Calculated properties

Formula  Space group  Functional  Magnetisation [T]  Spin polarisation at Fermi level [%]
Nb4Ru5Al  P4/mmm  r2SCAN meta-GGA  0.078  1